Simulation summary

Crystal & Space group & Case & Method & net magnetic moment μ [μB per atom] \\
\hline
Fe₇Mn(100) slab & Cmmm & 6.9 Å thin film & r2SCAN & 2.98 \\